At the LAK level, B₂AsP (P-4m2, tetragonal) shows an energy of mixing from BP and BAs in the F-43m structure of 19.96 meV/atom.